{"compound": "a-InGaZnO4 (cooling rate 3 K/ps)", "system": "Ga atom (neighbours O at 1.79, 1.83 and 1.89 Å; H at 1.58 Å; nearest metal Zn at 2.90 Å; 1.58 Å from the defect) at interstitial H (charge -1; as H on metal; nearest metals Ga at 1.6 Å, Zn at 2.0 Å, Ga at 2.7 Å, Ga at 2.8 Å and Zn at 3.0 Å)", "method": "DFT-r2SCAN", "remark": "not checked against measurements; a learned potential made the glass; usually not the lowest form at this charge; without the cell's charged background, about 0.2 eV higher per unit of positive charge; with the core hole its sign may differ", "initial-state Ga 1s core-level shift (CLS) from the mean Ga binding energy in the defect-free film [eV]": -0.01, "Ga 1s binding energy shift without final-state effects, relative to the same atom in the absence of the defect [eV]": -0.22}
{"compound": "amorphous Ga2O3", "system": "Ga atom (bonded to 4 O; to 5 O without the defect; 3.21 Å from the defect) at an O vacancy (charge 0; the missing O was bonded to 3 Ga; nearest metals Ga at 1.7 Å, Ga at 1.9 Å, Ga at 3.1 Å, Ga at 3.2 Å and Ga at 3.7 Å)", "method": "DFT-r2SCAN", "remark": "not checked against measurements; a learned potential made the glass; includes a lasting rearrangement of the glass; with the core hole its sign may differ", "initial-state Ga 1s core-level shift (CLS) from the mean Ga binding energy in the defect-free film [eV]": 0.70, "Ga 1s binding energy shift without final-state effects, relative to the same atom in the absence of the defect [eV]": 0.18}